We ran SevenNet-l3i5 (machine-learned potential) on CsI2Br (Pnma) and found that its average volume per atom is 48.9 Å³/atom.